DFT results

| crystal | space group | method | B_0 [GPa] |
|---|---|---|---|
| tetragonal BaCaZn | I4mm | PET-OMAD-S (machine-learned potential) | 19 |
| triclinic Fr₃CsH₄O₄ | P1 | DFT-HSE06 | 9 |
| hexagonal LaRh₆Sn₄ | P6̄m2 | PET-OMAD-S (machine-learned potential) | 157 |
| rhombohedral Pd₂AuBi₄ | R3̄m | DFT-PBEsol | 90 |
| orthorhombic Sc₂O₂ClBr | Pmm2 | rVV10 | 40 |
| orthorhombic Fe₉AlGa₂ | Immm | PET-OMat-S (machine-learned potential) | 114 |
| orthorhombic Y₂Ni₃B₆ | Cmmm | SevenNet-l3i5 (machine-learned potential) | 173 |
| trigonal BaAlSnH | P3m1 | PET-OMat-S (machine-learned potential) | 39 |
| NbCu2 | P63/mmc | DFT-PBEsol | 187 |
| orthorhombic BaAg₅Ga₂ | Immm | DFT-PBEsol | 71 |
| orthorhombic MgScZn₃ | Cmcm | MACE-MPA-0 (machine-learned potential) | 62 |
| tetragonal Sc₂RhPd | P4/mmm | DFT-PBEsol | 136 |
| monoclinic Sr₈Te₃Se₃ | C2/m | PET-OMAD-S (machine-learned potential) | 26 |
| Y4PdAg2Ga | R-3m | PET-OMAD-S (machine-learned potential) | 77 |
| V2Co2Zn | P4/mbm | MACE-MPA-0 (machine-learned potential) | 165 |
| tetragonal Hf₃Se₂ | I4/mmm | rVV10 | 64 |